Compound, Symmetry, Case, Functional, Remark, a_iso(¹¹⁹Sn) [MHz], A_dip(¹¹⁹Sn) (A∥ = A_iso + 2A_dip) [MHz]
rutile tin dioxide, "P4₂/mnm, No. 136", "Al–Zn complex (Al_Sn–Zn_Sn), charge -2, spin 1/2, about Cs symmetry, nucleus: Sn with 6 O at 1.99 to 2.15 Å, 2.15 Å from the atom with the most spin", hybrid DFT (HSE06), the isotropic part lacks core polarization, 160, 8.12